Computed values

At the transition-state theory on rev-vdW-DF2//r²SCAN+rVV10 level, the reaction O-H* + Hf(NMe2)4 → O-Hf(NMe2)3* + HNMe2 (Hf(NMe2)4 = tetrakis(dimethylamido)hafnium) at a full inhibitor layer of butanoic acid (bound by nPrCOOH + OH* → C4H7O2* + H2O; 5.0 per nm²), less one molecule per cell, on amorphous HfO2 with 6.7 OH per nm² (1.19 nm² cell, gas at 10 Pa) (remark: not checked against measurements; a surface atom is drawn up, over an unknown barrier; an unconfirmed saddle; one patch of a glass that a learned potential made; the top may be a constrained point on the way into the layer; with estimated vibrations) shows a log10 of net reaction events per site per second at 150 °C, disregarding competing reactions of -14.1, a log10 of net reaction events per site per second at 250 °C, disregarding competing reactions of -12.6 and a log10 of net reaction events per site per second at 350 °C, disregarding competing reactions of -11.5.
According to transition-state theory on optB88-vdW//r²SCAN+rVV10, the reaction N-H* + Hf(NMe2)4 → N-Hf(NMe2)3* + HNMe2 (Hf(NMe2)4 = tetrakis(dimethylamido)hafnium) at a full inhibitor layer of octylphosphonic acid (bound by OctPO3H2 + NH2* → PC8H18O3* + NH3; 4.3 per nm²), less one molecule per cell, on a-Si₃N₄ slab terminated by NH₂ (4.3 nm⁻²) and NH (4.3 nm⁻²) (1.16 nm² cell, gas at 10 Pa) (remark: not checked against measurements; from a constrained structure, not a true saddle; its edge-sharing tetrahedra may be unusually reactive; one patch of a glass that a learned potential made; the final products' energy is unknown; the reference layer relaxed to a lower form; the slab has a lower form; with estimated vibrations) has a log10 of net reaction events per site per second at 150 °C, disregarding competing reactions of -62.0, a log10 of net reaction events per site per second at 250 °C, disregarding competing reactions of -51.4 and a log10 of net reaction events per site per second at 350 °C, disregarding competing reactions of -44.2.